Calculated properties

compound	symmetry	functional	result
Sr2LaIn2Sb4	C2/m	r²SCAN+rVV10	mean Bader charge on strontium atoms 1.43 e; mean Bader charge on lanthanum atoms 1.51 e; mean Bader charge on indium atoms 0.26 e; mean Bader charge on antimony atoms -1.22 e
hexagonal Hf4N3S	#194	r2SCAN meta-GGA	mean Bader charge on hafnium atoms 1.89 e; mean Bader charge on nitrogen atoms -2.02 e; mean Bader charge on sulfur atoms -1.51 e
rhombohedral Rh4Sb3Te5	#146	r2SCAN meta-GGA	mean Bader charge on rhodium atoms -0.33 e; mean Bader charge on antimony atoms 0.43 e; mean Bader charge on tellurium atoms 0.01 e
orthorhombic SrLaCu10	#47	r2SCAN meta-GGA	mean Bader charge on strontium atoms 1.34 e; mean Bader charge on lanthanum atoms 1.48 e; mean Bader charge on copper atoms -0.28 e
orthorhombic Sc3VC4	#71	r2SCAN meta-GGA	mean Bader charge on scandium atoms 1.63 e; mean Bader charge on vanadium atoms 0.78 e; mean Bader charge on carbon atoms -1.42 e
wurtzite beryllium oxide	#186	r2SCAN meta-GGA	mean Bader charge on beryllium atoms 1.76 e; mean Bader charge on oxygen atoms -1.76 e
rhombohedral Ca2LaNbO6	#146	r2SCAN meta-GGA	mean Bader charge on calcium atoms 1.58 e; mean Bader charge on lanthanum atoms 2.12 e; mean Bader charge on niobium atoms 2.85 e; mean Bader charge on oxygen atoms -1.36 e
BaAlF5	P212121	r2SCAN meta-GGA	mean Bader charge on barium atoms 1.76 e; mean Bader charge on aluminum atoms 2.64 e; mean Bader charge on fluorine atoms -0.88 e